Calculated properties

We ran DFT-r2SCAN on the (110) surface of CuInSn2 [P4/mmm] (9.1 Å film) (remark: doubtful) and found that its near-Fermi-level density of states (DOS, window half-width ≈ 0.2 eV) is 0.391 states/eV per atom. When AuAl (001) [P4/nmm] (21.0 Å thick) is calculated with DFT (LDA), the near-Fermi-level density of states (DOS, window half-width ≈ 0.2 eV) is 0.255 states/eV per atom.